DFT results

YAG (YAG), Er incorporated on the Y sublattice; hybrid DFT (HSE06) (remark: this charge state isn't settled); distance from the Er atom to its nearest neighbour, O (charge +2): 2.26 Å; displacement of the Er atom from the lattice site (charge +2): 0.24 Å; distance from the Er atom to its nearest neighbour, O (charge 0): 2.32 Å; displacement of the Er atom from the lattice site (charge 0): 0.00 Å
rutile SnO2 (space group P42/mnm), Er on Sn's site; DD-RSH-CAM; distance from the Er atom to its nearest neighbour, O (charge +1): 2.08 Å; displacement of the Er atom from the lattice site (charge +1): 0.40 Å; distance from the Er atom to its nearest neighbour, O (charge 0): 2.13 Å; displacement of the Er atom from the lattice site (charge 0): 0.17 Å; distance from the Er atom to its nearest neighbour, O (charge -1): 2.20 Å; displacement of the Er atom from the lattice site (charge -1): 0.00 Å
beta-gallium oxide (space group C2/m), Er incorporated on the Ga sublattice, Wyckoff position 4i, 6-fold coordinated by O, average bond length 2.00 Å; DD-RSH-CAM (remark: this charge state isn't settled); distance from the Er atom to its nearest neighbour, O (charge +2): 2.09 Å; displacement of the Er atom from the lattice site (charge +2): 0.41 Å; distance from the Er atom to its nearest neighbour, O (charge +1): 2.15 Å; displacement of the Er atom from the lattice site (charge +1): 0.17 Å; distance from the Er atom to its nearest neighbour, O (charge 0): 2.14 Å; displacement of the Er atom from the lattice site (charge 0): 0.12 Å